First-principles data

Q: What does PBEsol give for WC-type niobium nitride?
A: The a-axis lattice constant is 2.934 Å and the lattice parameter c is 2.855 Å.
Experimentally, NbN (P-6m2) has a = 2.95, c = 2.772 Å (WC type, N-deficient, NbN0.80-NbN0.90).

Q: What does r2SCAN give for CuPt-ordered Ga0.5Al0.5As?
A: The a-axis lattice constant is 4.011 Å and the lattice parameter c is 19.65 Å.

Q: What does PBEsol give for Fe replacing Co (Fe_Co) in Li2CoCl4 [Cmmm] (1 in 4)?
A: The a-axis lattice constant is 7.178 Å, the b-axis lattice constant is 10.18 Å, the lattice parameter c is 3.468 Å and the average bond length at the dopant site (6 nearest neighbors) is 2.417 Å.

Task: estimate the PBEsol result for Cl substituting for C in hexagonal WC [P-6m2] (1 in 18).
Answer: a-axis lattice constant 2.921 Å, lattice parameter c 2.848 Å, average bond length at the dopant site (6 nearest neighbors) 2.307 Å and change in average atomic volume 1.978 %

Task: estimate the PBE result for Pb2CGe [P6_3mc].
Answer: a-axis lattice constant 4.111 Å, lattice parameter c 14.19 Å, ρ 7.982 g cm⁻³, mean NN distance 2.462 Å and minimum interatomic distance 2.342 Å

Q: What does PBE give for silica (SiO2) [I-4]?
A: The a-axis lattice constant is 8.828 Å, the lattice parameter c is 5.069 Å, the ρ is 2.021 g cm⁻³, the mean NN distance is 1.625 Å and the minimum interatomic distance is 1.623 Å.
In the lab, SiO2 (hexagonal quartz-like) shows a density of 2.65 g/cm³.

Task: estimate the r2SCAN result for Te substituting for Sb (next to 4 In) in InGaSb2 [R3m] (25% Te).
Answer: a-axis lattice constant 4.495 Å, lattice parameter c 45.97 Å, average bond length at the dopant site (4 nearest neighbors) 2.948 Å and change in average atomic volume 4.638 %

Q: What does r2SCAN give for P replacing S (P_S) (next to 2 Cd and 2 Hg) in Cd3HgS2Se2 [Pmm2] (1 in 8)?
A: The a-axis lattice constant is 4.253 Å, the b-axis lattice constant is 4.224 Å, the lattice parameter c is 12.14 Å, the average bond length at the dopant site (4 nearest neighbors) is 2.485 Å and the change in average atomic volume is -0.156 %.